First-principles data

[SG4] Zr₅Ga₂C₃ [C2/m]: density of states N(E) averaged over approximately E_F ± 0.4 eV = 0.337 states/eV per atom
[HSE06] LaYMn₄Si₄ [P4/mmm], neutral Mn on the Si site (4-fold site), 30-atom supercell: density of states N(E) averaged over approximately E_F ± 0.4 eV = 0.424 states/eV per atom, spin polarization near the Fermi level = -20.57 %, total magnetic moment per cell = 48.18 μB, largest on-site spin moment = 3.895 μB
[HISS] LaYRuPd [F4̄3m], substitutional Ag impurity at the Ru site, sublattice concentration 1/8: density of states N(E) averaged over approximately E_F ± 0.4 eV = 0.413 states/eV per atom
[r2SCAN] ZrTi₂Pt₄Si₄ [Imm2]: density of states N(E) averaged over approximately E_F ± 0.4 eV = 0.400 states/eV per atom, Voigt–Reuss–Hill shear modulus = 86.51 GPa, modulus of elasticity (Hill average) = 226.5 GPa, ΔH_mix relative to Zr₃Pt₄Si₄ (Immm) and Ti₃Pt₄Si₄ (Immm) = 27.84 meV atom⁻¹, Voigt-Reuss-Hill Poisson ratio ν_VRH = 0.309, polycrystalline longitudinal sound velocity = 5.471 km s⁻¹